r2SCAN+rVV10 run on H/Si(110) (H-capped everywhere but the reacting site), band of the antisymmetric Si-H stretch of SiH2 bonded to Cl and Si (one mode per cell) at the reacting site after the step SiH2Cl2(g) → SiH2Cl* + Cl* (at two bonded surface atoms (bare Si and bare Si)), in-plane cell area of 1.3 nm² (remark: the product may have lower forms) finished: mean length of the stretching bonds = 1.479 Å, Cartesian force constant between the bond's two atoms (along the bond) = 17.1 eV/Å²
rev-vdW-DF2 run on amorphous SiO2 with 4.1 OH per nm², band of the antisymmetric Si-O stretch of O bonded to two Si (the lower in wavenumber of 2 such; one mode per cell) at the reacting site after the step O-H* + O-SiCl3* → (O)2SiCl2* + HCl (earlier: SiCl4 binds at O-H and loses Cl as HCl), 1.5 nm² cell (remark: one small patch, and a learned potential made the glass; the product may have lower forms) finished: mean length of the stretching bonds = 1.658 Å